* trigonal CoLaTeO6 (P312, No. 149): r2SCAN+U isochoric specific heat at 298 K 0.387 J/(g K)
* monoclinic Ti2BaF10 (C2/c, No. 15): r2SCAN isochoric specific heat at 298 K 0.625 J/(g K)